isolated slab with 8 metal-atom layers built from bulk P42/nmc HfO2 in the (112) orientation, hkl for a 3.6 × 3.6 × 5.2 Å cell, ε_biax = +3%, bare by r2SCAN+rVV10 (remark: not checked against measurements; it may have no barrier to the lower form; only metastable; the k-mesh can miss a band edge) => EA (bulk band edge, mean of both faces) 1.29 eV
a free-standing (010) film of 2 cation layers cut from polar orthorhombic (Pca21) ZrO2, polar axis c, bare by one-shot HSE06 on r2SCAN+rVV10 orbitals and geometries (remark: not checked against measurements; it may have no barrier to the lower form; only metastable; the k-mesh can miss a band edge) => EA (bulk band edge, mean of both faces) 2.32 eV
self-supporting (101)-cut sheet of tetragonal anatase (I41/amd) TiO2 made up of 6 layers of cations, 2×1, no adsorbates, 2 Gd_Ti + 1 V_O / 39 Å², dopants in the outermost cation layer by one-shot HSE06 on r2SCAN+rVV10 orbitals and geometries (remark: not checked against measurements; one-shot gaps come out too wide in this compound; the k-mesh can miss a band edge; 4f levels left out) => electron affinity χ on the dopant side 2.89 eV, electron affinity (E_vac − EC), far face 4.24 eV, calculated band gap (counting any surface states) 4.15 eV
a free-standing (101) film of 6 cation layers cut from anatase (I41/amd) TiO2, 2×1 cell, bare, doped with 1 Hf for Ti per 39 Å² cell, dopants in the outermost cation layer by one-shot HSE06 on r2SCAN+rVV10 orbitals and geometries (remark: not checked against measurements; one-shot gaps come out too wide in this compound; the k-mesh can miss a band edge) => electron affinity χ on the dopant side 4.42 eV, electron affinity (E_vac − EC), far face 4.27 eV, calculated band gap (counting any surface states) 4.13 eV
substrate-free ZrO2 film 6 cation layers thick, cut parallel to the (-111) plane of the monoclinic P21/c crystal, Zr-site Gd doping in the second metal layer, 2 Gd and 1 vacant O site per 44 Å² of film, uncapped by one-shot HSE06 on r2SCAN+rVV10 orbitals and geometries (remark: not checked against measurements; includes a move of the O vacancy to the surface; the k-mesh can miss a band edge; 4f levels left out) => electron affinity χ on the dopant side 2.03 eV
unsupported ultrathin film of rutile-phase TiO2 (P42/mnm) consisting of 4 cation planes parallel to (110), 2×1 lateral cell, per face 1 × 3 O taken out and 1 × 2 N put in their place, per 38 Å² cell by one-shot HSE06 on r2SCAN+rVV10 orbitals and geometries (remark: not checked against measurements; one-shot gaps come out too wide in this compound; the k-mesh can miss a band edge) => EA (bulk band edge, mean of both faces) 3.43 eV
a free-standing (101) film of 6 cation layers cut from anatase (I41/amd) TiO2, 2×1 cell, bare, doped with 1 Ba for Ti and 1 O vacancy per 39 Å² cell, dopants in the outermost cation layer by one-shot HSE06 on r2SCAN+rVV10 orbitals and geometries (remark: not checked against measurements; one-shot gaps come out too wide in this compound; the k-mesh can miss a band edge) => electron affinity χ on the dopant side 1.74 eV, electron affinity (E_vac − EC), far face 4.24 eV, calculated band gap (counting any surface states) 4.12 eV
substrate-free Hf0.5Zr0.5O2 film 8 cation layers thick, cut parallel to the (-101) plane of the monoclinic P21/c crystal, Hf and Zr on alternating planes, each surface covered with 1 NH3 per 35 Å² cell by HSE06 on r2SCAN+rVV10 geometries (remark: not checked against measurements; sensitive to the arrangement of H; the k-mesh can miss a band edge) => EA (bulk band edge, mean of both faces) 0.93 eV
a free-standing (110) film of 6 cation layers cut from rutile (P42/mnm) TiO2, 2×1 cell, bare, doped with 1 La for Ti and 1 interstitial H per 38 Å² cell, dopants in the second cation layer by one-shot HSE06 on r2SCAN+rVV10 orbitals and geometries (remark: not checked against measurements; one-shot gaps come out too wide in this compound; the k-mesh can miss a band edge) => electron affinity χ on the dopant side 4.82 eV, electron affinity (E_vac − EC), far face 4.34 eV, calculated band gap (counting any surface states) 3.91 eV
free-standing La2O3 (10-11) thin film of 6 cation layers (hexagonal, P-3m1), orientation referred to a 3.9 Å × 3.9 Å × 6.1 Å cell, 2×1 periodic cell, after adsorption of 3 HF per 55 Å² on each face by one-shot HSE06 on r2SCAN+rVV10 orbitals and geometries (remark: not checked against measurements; sensitive to the arrangement of H; the k-mesh can miss a band edge) => EA (bulk band edge, mean of both faces) 1.50 eV
unsupported ultrathin film of rutile-phase SnO2 (P42/mnm) consisting of 2 cation planes parallel to (101), pristine surface by one-shot HSE06 on r2SCAN+rVV10 orbitals and geometries (remark: not checked against measurements; the k-mesh can miss a band edge) => EA (bulk band edge, mean of both faces) 5.92 eV